We ran DFT-r2SCAN on Ga at the Σ5 symmetric tilt grain boundary on the (310) plane with [001] tilt axis in fcc Cu (most open Cu substitutional site, solute coverage 1/0.81 nm⁻²) (remark: this method missed its lab check) and found that its segregation energy relative to a substitutional site in bulk Cu (negative = favorable segregation) is -0.15 eV.